DFT results

Cu2Ga3Hf2 (No. 12) by DFT-r2SCAN → reflectance (450 nm) 50 %, reflectance (550 nm) 51 %, reflectance (633 nm) 51 %, reflectance (650 nm) 51 %
Bi2Ni4Sb2Ti3 (No. 121) by DFT-r2SCAN → electron density of states mass 2.8 m_e, effective density of conduction states at 300 K 1.2e+20 per cm³, distance to the next conduction band 0.00 eV, hole mass 0.82 m_e, hole density of states mass 2.3 m_e, effective density of valence states at 300 K 8.7e+19 per cm³
C7H5Br2NS (P21/c) by DFT-HSE06 → calculated least direct gap 3.82 eV, calculated band gap with spin-orbit coupling 3.81 eV
AgS4Sr2Y (No. 10) by DFT-r2SCAN → nearest neighbours (Y–S) 2.76 Å, nearest neighbours (Ag–S) 2.86 Å, nearest neighbours (Sr–S) 2.91 Å